DFT results

Compound & Space group & System & Theory & Remark & Surface energy [J/m2] & measured \\
\hline
cubic tantalum carbide & - & (110) surface plane, 15.7 Å thick film & revPBE & doubtful: it includes the strain energy of another functional's geometry & 3.00 & TaC (phase not stated): mean surface energy 1.29 J/m² (1373 K) \\
monoclinic zirconia & - & (001) surface plane, 7.8 Å thick film & SevenNet-0 (machine-learned potential) & - & 1.16 & ZrO2 (monoclinic, P21/c): mean surface energy 3.4 J/m² (surface enthalpy, anhydrous surface, averaged over facets, calorimetry on nanoparticles) \\
β-copper(I) chloride & - & (11$\bar{2}$0) surface plane, 7.6 Å thick film & PET-OMAD-S+D3(BJ) (machine-learned potential) & - & 0.29 & - \\
orthorhombic NaSi$_2$N$_3$ & Cmc2$_1$ & (110) surface plane, 14.3 Å thick film & PET-MAD-S 1.6 (machine-learned potential) & - & 1.54 & - \\
monoclinic Co$_2$GeSi & P2$_1$ & (100) surface plane, 9.1 Å thick film & LDA & doubtful: it includes the strain energy of another functional's geometry & 1.92 & - \\
tetragonal SnSiO$_4$ & P$\bar{4}$2$_1$m & (100) surface plane, 6.8 Å thick film & PBEsol+D3(BJ) & doubtful: it includes the strain energy of another functional's geometry & 1.55 & - \\
orthorhombic Ga$_2$AlAs$_3$ & Imm2 & (010) surface plane, 12.2 Å thick film & revTPSS & doubtful: it includes the strain energy of another functional's geometry & 0.58 & - \\
tetragonal InAl$_2$P$_3$ & I$\bar{4}$m2 & (100) surface plane, 5.9 Å thick film & PBEsol & - & 0.95 & - \\